LiInO₂ (#166) was studied in GGA-PBEsol, where its mean electron mass equals 0.32 m_e.
Si₄C₂SnGe (#6) was studied in GFN1-xTB (tight binding) (remark: doubtful: the gap is so narrow that the bands may be inverted), where its mean electron mass equals 0.27 m_e.
Within r²SCAN, Na₁₂Zn₂SeS₇ (#156) is found to have a mean electron mass of 0.29 m_e.
Al₃In₃WO₁₂ (#146) was studied in TPSS, where its mean electron mass equals 0.35 m_e.
Within GGA-PBE, CdZn3Se2Te2 (Cmm2) is found to have a mean electron mass of 0.07 m_e.
A 2D slab of Pb₃GeSe₄ was studied in GGA-PBE, where its mean electron mass equals 0.22 m_e.
Within GLLB-SC, a 2D slab of BN (#42) (5-layer) (remark: doubtful) is found to have a mean electron mass of 0.55 m_e.
SnBiSbTe₄ (#160) was studied in rev-vdW-DF2 (remark: doubtful: the gap is so narrow that the bands may be inverted), where its mean electron mass equals 0.11 m_e.
A 2D slab of ordered SnS₀.₅Se₁.₅ (#11) (1-layer-thick film) was studied in r2SCAN+D3(BJ) (remark: doubtful), where its mean electron mass equals 0.33 m_e.
Within GGA-PBE, InP (#119) is found to have a mean electron mass of 0.04 m_e. Experimentally, InP (F-43m) has an electron mass of 0.078 m_e (298 K).
Ag4Al3InTe8 (C2) was studied in RPBE, where its mean electron mass equals 0.10 m_e.
BaSrZrTiO₆ (#216) was studied in PBE+U, where its mean electron mass equals 0.62 m_e.
LaY₅Nb₂O₁₄ (#12) was studied in GGA-PBE (remark: doubtful), where its mean electron mass equals 1.70 m_e.
ordered Sc₀.₅In₀.₅N (#8) was studied in GGA-PBEsol, where its mean electron mass equals 0.49 m_e.
Within GGA-PBE, GeSeS (Cc) is found to have a mean electron mass of 0.37 m_e.
ordered GeTe₀.₂₅Se₀.₇₅ (#160) was studied in r²SCAN (remark: doubtful: it relaxed to a cell whose proportions differ from the given one's by over 8%), where its mean electron mass equals 0.21 m_e.
Within GGA-PBE, TlBiF₄ (#113) is found to have a mean electron mass of 0.88 m_e.
Cd₂InSbS₄Br₂ (#8) was studied in GGA-PBE, where its mean electron mass equals 0.35 m_e.
Within mBJ, CdAlGaS₄ (#5) is found to have a mean electron mass of 0.31 m_e.
Within PBEsol+D3(BJ), a 2D slab of SnSSe (#12) (2-layer) is found to have a mean electron mass of 0.32 m_e.
A 2D slab of 1T-HfS₂ (#164) (1-layer-thick film) was studied in GGA-PBE, where its mean electron mass equals 0.43 m_e.
InGaSc₂O₆ (#8) was studied in mBJ, where its mean electron mass equals 0.54 m_e.
CsRbO (#216) was studied in GGA-PBEsol, where its mean electron mass equals 0.33 m_e.
Within PBE+D3(BJ), a 2D slab of GeCrTe₃ (#148) (1-layer-thick film) (remark: doubtful: the gap is so narrow that the bands may be inverted) is found to have a mean electron mass of 0.68 m_e.
SnGe₂STe₂ (#8) was studied in WC, where its mean electron mass equals 0.24 m_e.
A 2D slab of SnZrF₆ (#13) (2-layer) was studied in rev-vdW-DF2, where its mean electron mass equals 0.91 m_e.
A sheet of WMoSe3Te (Pmn21) (2 layers) was studied in PBE+D3(BJ) (remark: doubtful), where its mean electron mass equals 0.56 m_e.
Within PW91, ordered Si₁.₅Ge₀.₅C (#20) is found to have a mean electron mass of 0.24 m_e.
ordered GeS₀.₅Se₀.₅ (#11) was studied in LDA, where its mean electron mass equals 0.25 m_e.
Within GGA-PBE, Li₄Ag₄SO₃ (#44) is found to have a mean electron mass of 0.51 m_e.
Mg₃SnGe₂Si₂N₈ (#1) was studied in GGA-PBE, where its mean electron mass equals 1.02 m_e.
A 2D slab of Zn₂PI (#160) (2-layer) was studied in PBE+D3(BJ), where its mean electron mass equals 0.19 m_e.